First-principles data

With r²SCAN, we obtain for La3ThAs4 (Cmmm) (species: O2, start: crystal) a mass that the first step takes up as O2 of 0.7 %.